Simulation summary

Within DFT (PBEsol), Au₂Al₂Se₃Te (C2, #5) (external pressure of 2 GPa) (remark: doubtful: it relaxed to a cell whose proportions differ from the given one's by over 8%) is found to have a static dielectric constant κ of 16.1.